DFT results

| crystal | symmetry | method | width of hyperbolic range [eV] | mean interband ε2 from 800 to 2500 nm |
|---|---|---|---|---|
| Sc-Rh-Ga compound Sc₄Rh₃Ga | P4/mmm | r²SCAN | 0.00 | 40 |
| Mg3Cu4Ga2 | C2/m | r²SCAN | 0.00 | 44 |
| Ac-Ni-Ga compound AcNiGa₂ | Cmmm | r²SCAN | 0.00 | 31 |
| Ag3InGa3 | P63/mmc | r²SCAN | 0.00 | 69 |
| lanthanum copper zinc germanide (La₂Cu₄ZnGe₃) | P4̄m2 | r²SCAN | 0.00 | 30 |
| La-Ag compound La₅Ag₃ | P6₃/mcm | r²SCAN | 0.00 | 49 |
| Ni-Zn-Al compound Ni₄ZnAl₅ | P4/mmm | r²SCAN | 0.00 | 29 |
| LaIn2Ga | P4/mmm | r²SCAN | 0.00 | 37 |
| Ca-Mg-Ag compound CaMgAg₂ | R3̄m | r²SCAN | 0.00 | 22 |
| ordered Sr₂Ga₀.₅Al₀.₅ | P4/mmm | r²SCAN | 0.00 | 30 |
| Sr2Au3InGa4 | P-4m2 | r²SCAN | 0.00 | 31 |
| samarium telluride (SmTe₃) | Cmcm | r²SCAN+rVV10 | 1.91 | 17 |
| Ca-Cu compound Ca₃Cu₄ | Cmcm | r²SCAN | 0.00 | 43 |
| titanium tantalum silicide (TiTa₂Si₂) | P4/mbm | r²SCAN | 0.00 | 43 |
| Cu-Ag-Ga compound Cu₆AgGa | P6̄m2 | r²SCAN | 0.00 | 35 |
| La-Cu-In compound La₄CuIn | C2/c | r²SCAN | 0.00 | 54 |